First-principles data

## α-cristobalite SiO$_{2}$(101) slab with 4.9 single Si–OH groups per square nanometer of surface, reaction O-SiH3* + HCOOH → O-SiH2(O2CH)* + H2 (co-reactant's ligand exchange; following O-H* + SiH3(NiPr2) → O-SiH3* + HNiPr2; the grafted Si is bonded to one O of the surface), slab area 1.63 nm² per cell
r2SCAN+rVV10 results
computed gap of the thin slab with its surface states (before the step): 6.59 eV
computed gap of the thin slab with its surface states (at the transition state): 4.86 eV
computed gap of the thin slab with its surface states (after the step, with any gaseous product gone): 5.85 eV

## MoBr$_{3}$(ads) → MoBr$_{2}$(ads) + Br(ads) on hexagonal MoSi$_{2}$(10-11) (Si termination)
rev-vdW-DF2 results
remark: this method puts whole depositions too far uphill; the surface itself rearranges
reaction energy (each species adsorbed separately): -0.47 eV

## the reaction HCOOH* → HCOO* + H* on Mo(321) precovered with 1.2 PhEt per nm², 1.67 nm² cell, PhEt: ethylbenzene
optB88-vdW//rev-vdW-DF2 results
remark: the same calculation in rev-vdW-DF2 missed its lab check on clean surfaces' barriers; any barrier to entering the layer is left out
energy of the transition state relative to the gas-phase reactant: -1.37 eV

## V_O + H near the interface of a-HfO$_{2}$ on a-Al$_{2}$O$_{3}$, distance from interface 1 into the amorphous HfO$_{2}$: 0.9 Å
HSE06 results
remark: one site in one model; the defect moves or rebonds away from this site; a lower structure may be missing; the passivant doesn't stay bonded at the defect; includes a wider rearrangement of the stack; not checked against measurements
passivation reaction energy (negative if exothermic) exchanging atoms with H2 molecules (Fermi level at mid-gap of amorphous HfO2): -0.28 eV

## rutile SnO$_{2}$ (space group P4$_{2}$/mnm, #136), In$_{\mathrm{Sn}}$ defect, charge 0, spin 1/2, about Cs symmetry, nucleus: Sn with 6 O at 2.06 to 2.08 Å, 3.69 Å from the atom with the most spin
PBEsol on HSE06 geometries results
remark: the isotropic part lacks core polarization
isotropic ¹¹⁹Sn hyperfine coupling a: 24.8 MHz
axial ¹¹⁹Sn hyperfine coupling b (A∥ = a + 2b): -0.25 MHz

## orthorhombic Ni$_{2}$Si (space group Pnma, #62), Ar bound to the Si vacancy
r2SCAN+rVV10 on rescaled r2SCAN geometries results
remark: not checked against measurements; the whole cell distorts with the interstitial, so it may depend much on the cell's size; the small cell strains the interstitial, raising its energy
log10 of the vacancies per host atom needed to trap half of the Ar (100 °C): -69.2
log10 of the vacancies per host atom needed to trap half of the Ar (400 °C): -38.4
log10 of the vacancies per host atom needed to trap half of the Ar (800 °C): -24.1

## aqueous In-O scission with HCl as the etching species (InCl$_{2}$(H$_{2}$O)-OIn(OH)$_{2}$(H$_{2}$O) cluster for In$_{2}$O$_{3}$), 3 more waters included explicitly, 1 mol dm⁻³ etchant with its components already associated, metal first takes up the new ligand
PBE0-D3(BJ)/SMD//B3LYP-D4 results
remark: this method missed its lab check; includes the metal's uptake of water; the metal may hold too few waters; forms with a further bridge, which can be much lower, were left out
Gibbs energy of the reactant complex relative to the separated reactants (25 °C): -59.3 kJ/mol
Gibbs energy of the first transition state relative to the separated reactants (In-Cl forms, 25 °C): -47.3 kJ/mol
Gibbs energy of the intermediate relative to the separated reactants (with the bond whole and a new group other than water on the metal, 25 °C): -78.0 kJ/mol
Gibbs energy of the second transition state relative to the separated reactants (In-O breaks, 25 °C): -44.9 kJ/mol
Gibbs energy of the product complex relative to the separated reactants (25 °C): -53.1 kJ/mol

## Pca2₁ HfO$_{2}$ with 6.25% La on cation sites and compensating vacancies on 1.56% of O sites, dopants filling adjacent cation planes perpendicular to the b axis in turn, homogeneous switching, Pca2_1 → Pbcm → Pca2_1 with O crossing the cation planes, stress-free Hf$_{30}$La$_{2}$O$_{63}$ cell
r2SCAN+rVV10 results
remark: this method missed its lab check; real films switch at far lower fields
intrinsic coercive field from the path's steepest slope (forward): 19.0 MV/cm
intrinsic coercive field from the path's steepest slope (backward): 18.2 MV/cm

## SiH$_{3}$CH$_{3}$* → SiH$_{2}$CH$_{3}$* + H* elementary reaction on Si-terminated PtSi ((011) facet, axes b < a < c) with an F precoverage of 7.6 per nm², cell cross-section 1.58 nm^2
rev-vdW-DF2 results
remark: this method missed its lab check on clean surfaces' barriers; the layer has a lower arrangement that the search missed; the saddle has no imaginary mode on a rigid slab; the surface itself rearranges; counts from the reactant's rearranged layer; the top may be too high, as its layer is in a higher form than the reactant's; may include a further rebuilding of the surface; any barrier to entering the layer is left out
energy of the transition state relative to the gas-phase reactant: 0.24 eV

## AlN(000-1) surface with hydrogen adatoms, reaction Mg(C5H5)2(g) + H* → MgC5H5* + C5H6(g) (exchange with a surface group; the molecule's C atom bonds to the surface group's H atom, and the rest of the molecule stays on the surface) at a surface N atom, θ(H) = 3/4, in-plane cell area 1.00 nm²
ωB97M-V//r2SCAN+rVV10 results
remark: not checked against measurements; crowded by its periodic images
activation barrier (from the adsorbed state): 1.59 eV
transition-state energy (relative to the separated reactants): 0.50 eV
reverse barrier (from the adsorbed products): 1.26 eV

## HfO$_{2}$ + 6.25 at.% Y (cation basis), orthorhombic Pbca, antipolar, with 1.56% of O sites empty to balance the dopant charge, in-plane lattice fixed to the polar phase's (001) plane at -2% biaxial strain, most stable orientation of this phase, one Hf$_{30}$Y$_{2}$O$_{63}$ special quasirandom structure
LDA results
remark: not checked against measurements
energy relative to the polar Pca21 film: -38.7 meV per formula unit

## (001) silicon with Hf$_{0.5}$Zr$_{0.5}$O$_{2}$ over an interlayer of SiO$_{2}$, Si atom (bonded to 4 O at 1.59 to 1.77 Å; 2.9 Å from the defect's centre; 1.5 Å into the amorphous SiO2 from the Si/SiO2 interface at the channel's lower face) at an O vacancy (charge +2; 2.3 Å into the amorphous SiO2 from the SiO2/Hf0.5Zr0.5O2 interface nearest the channel's lower face) in a stack
HSE06 ΔSCF results
remark: atoms' shifts narrowly missed their lab check; one small model of the interface; includes a wider rearrangement of the stack; atoms move off their sites; the frozen core made Si's shifts 12% too large in test molecules
core-level Si 2p binding-energy shift (relative to the same atom without the defect): 0.63 eV